Ti2AlN (space group P63/mmc), B trapped at a vacancy of Al, B next to 6 Al and 6 Ti
functional: RPBE on rescaled r²SCAN geometries
remark: not checked against measurements
vacancy trapping energy of interstitial boron neglecting zero-point energy (positive when trapping is favorable): 1.74 eV
Eb(B–vacancy) for interstitial B (positive = bound, incl. r²SCAN ZPE): 1.79 eV